rhombohedral Rb₃TeO₃F₃ (space group R3) by SevenNet-l3i5 (machine-learned potential) (remark: without LO-TO splitting) → highest Γ-point phonon frequency 738 cm⁻¹
AlNbO4 (space group P21212), -0.5% biaxial strain in the (100) plane by SevenNet-l3i5 (machine-learned potential) → energy difference ΔE with respect to the unstrained lattice 0.493 meV/atom, mean in-plane stress σ_∥ (positive = tensile) -1.501 GPa